We ran optB88-vdW//rev-vdW-DF2 on HCOOH* → HCOO* + H* on acac-precovered Mo(110) (2.3 acac/nm²) (1.75 nm² cell, acac: acetylacetonate) (remark: the same calculation in rev-vdW-DF2 missed its lab check on clean surfaces' barriers; the layer has a lower arrangement that the search missed; the clean surface's cell may differ in width) and found that its energy of the transition state less that on the clean surface, both relative to the gas is 0.42 eV.
We ran rev-vdW-DF2 on the reaction Ir(CH2CHCHCH2)(Cp)* → Ir(CH2CHCHCH2)* + (Cp)* on Ir(211) precovered with 5.5 H per nm² (1.82 nm² cell) (remark: this method missed its lab check on clean surfaces' barriers; the barrier may be far too high, as the path may not begin at the reactant's lowest pose; the clean surface was searched harder than the layer; DFT didn't follow the whole path; the clean surface's value is doubtful; it binds differently on the clean surface) and found that its energy of the transition state less that on the clean surface, both relative to the gas is 2.62 eV.
We ran rev-vdW-DF2 on the reaction Rh(CH2CHCHCH2)(Cp)* + O* → Rh(cyclo[CCHCHCHCH])(CH2CHCHCH2)* + OH* on Rh(211) precovered with 7.9 O per nm² (1.78 nm² cell) (remark: this method missed its lab check on clean surfaces' barriers; the barrier may be too high, as the path starts above the reactants' lowest state; the surface itself rearranges; the layer rearranges into a higher form than its reference, and a lower one may exist; the clean surface's cell may differ in width; it binds differently on the clean surface) and found that its energy of the transition state less that on the clean surface, both relative to the gas is 3.04 eV.
When the reaction HCOOH* → HCO* + OH* on Ru(10-15) precovered with 2.4 Me-amd per nm² (1.69 nm² cell, Me-amd: N,N'-dimethylacetamidinate) is calculated with optB88-vdW//rev-vdW-DF2 (remark: the same calculation in rev-vdW-DF2 missed its lab check on clean surfaces' barriers; the clean surface's cell may differ in width), the energy of the transition state less that on the clean surface, both relative to the gas is 0.24 eV.